DFT results

1. gas-phase reaction CoCl2 + NH3 → CoCl(NH2) + HCl: PBE0-D3(BJ) (remark: not checked against measurements) enthalpy of reaction at 298 K 100.8 kJ/mol, reaction entropy at 298 K and 1 bar 14 J/(mol K)
2. metathesis reaction TiBr₄ + Al(C₂H₅)₃ → Ti(C₂H₅)Br₃ + Al(C₂H₅)₂Br in the gas phase: r2SCAN-D4//ωB97X-D3(BJ) (remark: not checked against measurements) ΔH_rxn at 298 K -22.4 kJ/mol
3. metathesis reaction InF₃ + SiH₂Cl₂ → InClF₂ + SiH₂ClF in the gas phase: PBE0-D3(BJ)//ωB97X-D3(BJ) (remark: not checked against measurements) ΔH_rxn at 298 K -102.4 kJ/mol
4. metathesis reaction Si(OCH₃)₄ + Si₂H₆ → SiH(OCH₃)₃ + CH₃OSiH₂SiH₃ in the gas phase: PW6B95-D3(BJ)//ωB97X-D3(BJ) (remark: not checked against measurements) ΔH_rxn at 298 K 41.4 kJ/mol